[RPBE] (001) orthorhombic perovskite PbRuO₃ surface in #62: DFT-RPBE adsorption energy E_ads of O = 1.16 eV
[a search for surface states (r2SCAN)] orthorhombic LaYO₃ (remark: may differ on a face or cut of like energy): semilocal-DFT surface bandgap = 3.59 eV